First-principles data

## cation-codoped polar orthorhombic HfO2 containing Gd (3.12% of cation sites) and Ta (3.12% of cation sites), stress-free, one quasi-random Hf30GdTaO64 cell, uniform polarization reversal with oxygen crossing the cation planes, through Pbcm
HSE06 on r2SCAN+rVV10 geometries results
remark: 4f levels left out
calculated band gap (at the transition state): 5.39 eV

## wurtzite-structure Al0.67Sc0.33N with 16.7% of its cation sites occupied by La, (0001) film at +3% biaxial strain, one quasi-random Al24Sc16La8N48 cell
HSE06 on r2SCAN+rVV10 geometries results
remark: this method missed its lab check
calculated band gap (counting any defect levels): 3.09 eV

## wurtzite Ga0.75Sc0.25N with Gd on 16.7% of the cation sites, stress-free, one quasi-random Ga28Sc12Gd8N48 cell
HSE06 results
remark: this method missed its lab check; 4f levels left out
calculated band gap (counting any defect levels): 3.30 eV

## yttrium-doped ZrO2, monoclinic P21/c polymorph, 6.25% cation-site substitution, 1.56% of O sites vacant as compensation, clamped to the polar phase's (001) plane at -3% biaxial strain, in its own lowest orientation, one quasi-random Zr30Y2O63 cell
HSE06 on r2SCAN+rVV10 geometries results
remark: not checked against measurements
calculated band gap (counting any defect levels): 5.13 eV

## wurtzite-structure Al0.67Sc0.33N with 16.7% of its cation sites occupied by B, (0001) film at -2% biaxial strain, one quasi-random Al24Sc16B8N48 cell, uniform polarization reversal through the layered hexagonal structure
HSE06 on r2SCAN+rVV10 geometries results
calculated band gap (at the transition state): 2.61 eV

## cation-codoped polar orthorhombic Hf0.5Zr0.5O2 containing Y (12.5% of cation sites) and Ta (12.5% of cation sites), stress-free, one quasi-random Hf12Zr12Y4Ta4O64 cell, uniform polarization reversal with oxygen crossing the cation planes, through Pbcm
HSE06 on r2SCAN+rVV10 geometries results
calculated band gap (at the transition state): 5.07 eV

## perovskite SrTiO3:Ba (1 Ba_Sr per 4 f.u.), (001) film at -2% biaxial strain, space group Cmm2
HSE06 on r2SCAN+rVV10 geometries results
remark: not checked against measurements; for one orientation of the dopants; its symmetry isn't settled
calculated band gap: 3.45 eV

## vacancy-compensated Ba-doped Hf0.5Zr0.5O2 in the antipolar Pbca structure, 3.12% Ba on cation sites, 1.56% V_O on O sites, stress-free, one quasi-random Zr16Hf15BaO63 cell
r2SCAN+rVV10 results
remark: not checked against measurements
calculated band gap (counting any defect levels): 4.43 eV

## Ca-doped, O-deficient tetragonal Hf0.5Zr0.5O2 (P42/nmc) with Ca on 3.12% of cation sites and compensating vacancies on 1.56% of O sites, clamped to the polar phase's (111) plane at -2% biaxial strain, in its own lowest orientation, one quasi-random Zr16Hf15CaO63 cell
HSE06 on r2SCAN+rVV10 geometries results
remark: not checked against measurements; the tetragonal cell is distorted, and is tetragonal only on average
calculated band gap (counting any defect levels): 5.53 eV

## polar o-ZrO2 with 6.25% of the cations replaced by Gd and 1.56% of the O sites left vacant as compensation, clamped to the polar phase's (001) plane at 0% biaxial strain, in its own lowest orientation, one quasi-random Zr30Gd2O63 cell
HSE06 on r2SCAN+rVV10 geometries results
remark: not checked against measurements; 4f levels left out
calculated band gap (counting any defect levels): 5.04 eV

## antipolar o-Hf0.5Zr0.5O2 (Pbca) with 3.12% anion-site N doping compensated by V_O on 1.56% of O sites, stress-free, one quasi-random Hf16Zr16O61N2 cell
HSE06 on r2SCAN+rVV10 geometries results
remark: not checked against measurements
calculated band gap (counting any defect levels): 4.64 eV

## Al,Y-codoped polar orthorhombic (Pca2_1) HfO2 with Al on 6.25% and Y on 6.25% of the cation sites and compensating vacancies on 3.12% of the O sites, stress-free, one quasi-random Hf28Al2Y2O62 cell, uniform polarization reversal with oxygen crossing the cation planes, through Pbcm
HSE06 on r2SCAN+rVV10 geometries results
remark: the polar phase is strongly distorted
calculated band gap (at the transition state): 5.00 eV

## wurtzite-structure GaN with 25% of its cation sites occupied by Y, stress-free, one quasi-random Ga36Y12N48 cell, uniform polarization reversal through the layered hexagonal structure
HSE06 on r2SCAN+rVV10 geometries results
calculated band gap (at the transition state): 2.24 eV

## polar orthorhombic (Pca21) ZrO2 with Zn on 3.12% of the cation sites and Mo on 3.12% of the cation sites, stress-free, one quasi-random Zr30ZnMoO64 cell
HSE06 results
remark: not checked against measurements
calculated band gap (counting any defect levels): 3.42 eV

## layered hexagonal Al0.75Sc0.25N alloyed with B (8.33% of the cation sublattice), flat layers imposed, clamped to the wurtzite phase's (0001) plane at -2% biaxial strain, one quasi-random Al32Sc12B4N48 cell
HSE06 on r2SCAN+rVV10 geometries results
remark: this method missed its lab check
calculated band gap (counting any defect levels): 3.23 eV

## barium-doped ZrO2, monoclinic P21/c polymorph, 6.25% cation-site substitution, 3.12% of O sites vacant as compensation, clamped to the polar phase's (001) plane at -2% biaxial strain, in its own lowest orientation, one quasi-random Zr30Ba2O62 cell
r2SCAN results
remark: not checked against measurements
calculated band gap (counting any defect levels): 4.25 eV

## P42/nmc HfO2 containing 6.25 cation% Gd, 3.12 cation% Ti and compensating vacancies on 1.56% of O sites, stress-free, one quasi-random Hf29Gd2TiO63 cell
r2SCAN+rVV10 results
remark: not checked against measurements; 4f levels left out
calculated band gap (counting any defect levels): 4.08 eV

## wurtzite Al0.75Sc0.25N with Zn on 2.08% of the cation sites and Si on 2.08% of the cation sites, stress-free, one quasi-random Al34Sc12SiZnN48 cell
HSE06 on r2SCAN+rVV10 geometries results
remark: this method missed its lab check
calculated band gap (counting any defect levels): 4.60 eV

## tetragonal (P42/nmc) HfO2 with uncompensated O vacancies on 3.12% of the O sites, clamped to the polar phase's (111) plane at -2% biaxial strain, in its own lowest orientation, Hf32O62 cell
HSE06 on r2SCAN+rVV10 geometries results
remark: not checked against measurements; the tetragonal cell is distorted, and is tetragonal only on average
calculated band gap (counting any defect levels): 2.09 eV

## Be-substituted ZnO in the rocksalt structure (Be cation-site fraction 8.33%), stress-free, one quasi-random Zn44Be4O48 cell
r2SCAN results
remark: the same calculation in HSE06 missed its lab check
calculated band gap (counting any defect levels): 1.72 eV

## polar o-Hf0.5Zr0.5O2 with 6.25% of the cations replaced by Y and 1.56% of the O sites left vacant as compensation, (111) film at +1% biaxial strain, one quasi-random Hf15Zr15Y2O63 cell
HSE06 on r2SCAN+rVV10 geometries results
remark: not checked against measurements
calculated band gap (counting any defect levels): 4.92 eV

## perovskite (SrTiO3)_8 cell with Y occupying 2 of the Sr positions and 1 more left vacant, lowest arrangement found, stress-free, space group Pmm2
DD-PBE0 on r2SCAN+rVV10 geometries results
remark: not checked against measurements
calculated band gap: 3.51 eV

## polar o-ZrO2 with 12.5% of the cations replaced by Fe and 3.12% of the O sites left vacant as compensation, stress-free, one quasi-random Zr28Fe4O62 cell
HSE06 results
remark: not checked against measurements; the polar phase is strongly distorted
calculated band gap (counting any defect levels): 3.64 eV

## HfO2 (Pca2₁) doped with Zr at 25% of the cation sublattice, stress-free, one quasi-random Hf24Zr8O64 cell, uniform polarization reversal through the tetragonal structure
HSE06 on r2SCAN+rVV10 geometries results
calculated band gap (at the transition state): 6.17 eV

## layered hexagonal Ga0.75Sc0.25N alloyed with Al (8.33% of the cation sublattice), flat layers imposed, stress-free, one quasi-random Ga32Sc12Al4N48 cell
HSE06 on r2SCAN+rVV10 geometries results
remark: this method missed its lab check
calculated band gap (counting any defect levels): 2.90 eV

## wurtzite AlN with 12.5% Li and 25% Si on the cation sublattice, stress-free, one quasi-random Al30Si12Li6N48 cell
r2SCAN results
remark: the same calculation in HSE06 missed its lab check
calculated band gap (counting any defect levels): 2.92 eV

## layered hexagonal (held flat) AlN with Ga on 33.3% of the cation sites, stress-free, one quasi-random Al32Ga16N48 cell
r2SCAN+rVV10 results
remark: the same calculation in HSE06 missed its lab check
calculated band gap (counting any defect levels): 3.14 eV

## w-BeO with a 180° domain wall on (31-40), an IDB* with a kink every 3½ cells, whose step moves those kinks
r2SCAN+rVV10 results
remark: not checked against measurements; small changes of the gap are unreliable
calculated band gap (of a single domain, on the supercell's k-mesh): 8.54 eV
calculated band gap (with the walls, on the supercell's k-mesh): 8.45 eV
valence band edge relative to a single domain's: 0.08 eV
conduction band edge relative to a single domain's: -0.02 eV

## layered hexagonal Ga0.75Sc0.25N alloyed with Al (33.3% of the cation sublattice), flat layers imposed, stress-free, one quasi-random Ga20Al16Sc12N48 cell
PBEsol results
remark: the same calculation in HSE06 missed its lab check
calculated band gap (counting any defect levels): 2.03 eV

## layered hexagonal (held flat) Al0.75Sc0.25N with La on 8.33% of the cation sites, clamped to the wurtzite phase's (0001) plane at +1% biaxial strain, one quasi-random Al32Sc12La4N48 cell
LDA results
remark: the same calculation in HSE06 missed its lab check
calculated band gap (counting any defect levels): 1.37 eV

## rock salt Al0.75Sc0.25N with Mg on 2.08% of the cation sites and O on 2.08% of the anion sites, stress-free, one quasi-random Al35Sc12MgN47O cell
HSE06 on r2SCAN+rVV10 geometries results
remark: this method missed its lab check
calculated band gap (counting any defect levels): 3.05 eV

## wurtzite ZnO with Mg on 16.7% of the cation sites, (0001) film at -3% biaxial strain, one quasi-random Zn40Mg8O48 cell
HSE06 on r2SCAN+rVV10 geometries results
remark: this method missed its lab check
calculated band gap (counting any defect levels): 2.92 eV